Simulation summary

Task: estimate the r²SCAN result for InNiGaF₆ (indium nickel gallium fluoride) (P312).
Answer: total magnetic moment per atom 0.22 μB/atom

Experiment gives BiFeO3 (perovskite) a saturation moment per atom of 0.01 μB (in a saturating field, 5 K, weak ferromagnetism of canted antiferromagnet, epitaxial film, SQUID magnetometry).
Q: What does vdW-DF-cx give for rhombohedral BiFeO3 (R3c) (+3.6% shear strain between [0001] and [11-20])?
A: The total magnetic moment per atom is 0.00 μB/atom.